Simulation summary

crystal, symmetry, case, theory, remark, result
the Al adatom on Al-terminated L12 Al3Zr(110), -, "ideal cut, lowest-energy termination", r2SCAN meta-GGA, this method missed its lab check on pure metals' adatoms, "migration barrier (along [001]) 0.87 eV; activation energy of diffusion, formation plus migration (along [001], stoichiometric crystal at 300 °C) 1.32 eV; migration barrier counted from the lowest metastable state on its path (along [001]) 0.46 eV; migration barrier (across [001]) 0.44 eV; activation energy of diffusion, formation plus migration (across [001], stoichiometric crystal at 300 °C) 0.90 eV"
ZnO, -, "Be interstitial migration, path: the lowest for long-range travel within one plane, charge +2", DFT (PBEsol), not checked against measurements, migration barrier 0.65 eV; migration volume (positive if pressure raises the barrier) -2.8 Å³; slope of the migration barrier with tensile biaxial strain in the (001) plane -13 meV/%; slope of the migration barrier with tensile strain under uniaxial stress along [100] (minimum over orientations) -27 meV/%; slope of the migration barrier with tensile strain under uniaxial stress along [100] (maximum over orientations) 8 meV/%
zinc-blende InP, F-43m, "Ti migration by the vacancy mechanism, path: the lowest for long-range travel, on In's site, paired with a vacancy of In, charge -2", HSE06 hybrid DFT, -, migration barrier 1.57 eV
NbSi2, P6222, interstitial Si, DFT (PBEsol), the same calculation in r2SCAN missed its lab check on diffusion in compounds, "migration barrier (in the basal plane) 0.46 eV; activation energy of diffusion, formation plus migration (in the basal plane, stoichiometric crystal at 300 °C) 3.87 eV; migration barrier (along c) 0.46 eV; activation energy of diffusion, formation plus migration (along c, stoichiometric crystal at 300 °C) 3.87 eV"